DFT results

Compound & Space group & Method & Net moment [μB/atom] \\
\hline
L12 Ni$_3$Cu & - & r2SCAN meta-GGA & 0.43 \\
RhVO$_4$ & Cmcm & r²SCAN+U & 0.00 \\
Cs4Au3Br & Im-3m & DFT (PBE) & 0.00 \\
Cu2O & Pn-3m & r²SCAN+rVV10 & 0.00 \\